We ran MACE-MPA-0 (machine-learned potential) on the Br(Cl) defect (next to 1 Na and 1 Sc) in NaScIn2Cl6 (space group R3) (sublattice concentration 1/18) and found that its substitution energy is 0.42 eV.
When the V(Ag)^{0} defect (site 1 of 5) in MgAg12Sn3 (space group P4/mmm) (32 atoms per supercell) is calculated with r2SCAN meta-GGA, the average outward movement of the atoms coordinating the defect site is -0.019 Å and the maximum host-atom displacement is 0.067 Å.